First-principles data

crystal; functional; remark; mass density (ρ) [g/cm^3]; elastic modulus (E) [GPa]; mean cation coordination number; average bond length [Å]; energy of formation from the elements [eV per atom]
amorphous Hf57Al43 oxide; r2SCAN+rVV10; a learned potential made the glass; 7.380; 155.003; 5.748; 2.003; -3.531